Q: What does HSE06 give for an H interstitial near the interface of fully strained In0.5Ga0.5As on InP(001) (7.0 Å into InP from interface 1, charge +1 configuration bonded to 1 P, charge -1 configuration bonded to 1 In) (remark: one site in one model; one charge is only metastable; its depth differs with its charge; this method missed its lab check; includes rebonding)?
A: The vertical trap level above EV of In0.5Ga0.5As, charge state 0 → +1 is 0.43 eV, the energy gained by relaxing the defect in charge state +1 from the geometry of charge state 0 is 0.72 eV and the ΔQ between the relaxed geometries of charge states +1 and 0 is 7.8 amu^½ Å.